Calculated properties

Crystal & Symmetry & Theory & Theoretical absorption onset relative to the band gap [eV] & Threshold energy for direct absorption of 10 per micrometer [eV] & Optical absorption coefficient for vertical transitions at a wavelength of 589 nm [per μm] & Ideal PCE at 0.5 μm absorber thickness (direct transitions only) [%] \\
\hline
Zr3N4 & R-3m & r2SCAN shifted to the HSE06 gap & 0.29 & 3.29 & 0.36 & 15.0 \\